First-principles data

Task: estimate the DFT-PBEsol result for diffusion of the pair of substitutional As and a vacancy on Si sites along the (114)[1-10] symmetric tilt grain boundary in C11b WSi2 (remark: not checked against measurements).
Answer: segregation energy of the defect from the WSi2 lattice interior (negative = trapped at the boundary) -2.17 eV